First-principles data

With r2SCAN on r2SCAN+rVV10 geometries, we obtain for an N atom (in C5H16NSi, which has no bond to the surface; bonded to H, 2 C and Si; donating an H bond to O) of reacted SiMe3(NMe2) (turned into C5H16NSi (with H from the slab, with no bond to the surface)) on OH/H2O-terminated GaN(0001) (3:1, one adsorbate on each top Ga atom) (coverage 0.95 × 10¹⁴ cm⁻²) (remark: the slab has an unscreened polarization field; the surface is metastable, as it has a lower form; other products may be lower) a Bader charge of N (ground state) of -1.45 e, a Bader charge of N (with the core hole, counting its charge) of -1.32 e and an adsorbate's gain of Bader electrons with the core hole (which overstates the charge transfer) of 0.11.
Calculations on an N atom (in C4H11N; bonded to 2 H and C, and to Si of the surface; donating 2 H bonds to Cl) of reacted tBuNH2 (bonded to the surface, from which Cl came loose) on Si(100)-(2×1) with the dangling bond of every dimer atom saturated by one Cl (coverage 0.85 × 10¹⁴ cm⁻²) with r2SCAN on r2SCAN+rVV10 geometries (remark: other products may be lower) yield a Bader charge of N (ground state) of -1.44 e, a Bader charge of N (with the core hole, counting its charge) of -1.40 e and an adsorbate's gain of Bader electrons with the core hole (which overstates the charge transfer) of 0.26.
With r2SCAN on r2SCAN+rVV10 geometries, we obtain for an N atom (bonded to 2 C and Hf, and to Mg of the surface; one of 3 alike) of intact adsorbed Hf(NEtMe)4 on clean MgO(100) slab (coverage 0.71 × 10¹⁴ cm⁻²) a Bader charge of N (ground state) of -1.30 e, a Bader charge of N (with the core hole, counting its charge) of -1.21 e, an adsorbate's gain of Bader electrons with the core hole (which overstates the charge transfer) of 0.14 and a range of the initial-state N 1s shifts over the like atoms (highest less lowest) of 0.25 eV.
Calculations on a surface N atom (bonded to 2 H, and to W of the adsorbate; 2.7 Å above the adsorbate-free surface's top heavy atom) beside reacted WF6 (split into F5H2NW (with NH2 from the slab, on N) and F (on Al)) on AlN(10-10) with 1 ML of NH2 on Al and 1 ML of H on N (1 ML = one per top-layer atom of that element) (coverage 1.08 × 10¹⁴ cm⁻²) with r2SCAN on r2SCAN+rVV10 geometries (remark: other products may be lower; less sure, as electrons probably drifted into a level that the hole pulls down) yield a Bader charge of N (with the core hole, counting its charge) of -1.24 e.